Calculated properties

According to HSE, SrLi2SiTe4 (I-42m) (+0.8% biaxial strain in the (001) plane) has a perpendicular strain ε⊥ along the (001) normal of -0.928 %. According to GGA-PBEsol, In4Al2PSb5 (P3m1) (+3% biaxial strain in the (0001) plane, other dimensions held) has an elastic strain energy of 18.57 meV per atom and an average in-plane stress (σxx + σyy)/2 (tensile > 0) of 2.979 GPa.